Computed values

| compound | symmetry | case | functional | mean distance from H to 2 W neighbours (for the defect's H) [Å] |
|---|---|---|---|---|
| 2H-WS2 | P63/mmc | Cl on S's site next to interstitial H, 2H polytype, at the measured lattice, charge -1, Cs symmetry | PBEsol | 1.827 |